Simulation summary

[PBEsol] Zn2SeTe in P-4m2, Bi substituting for Te, 1 in 8: substitution energy = 2.1 eV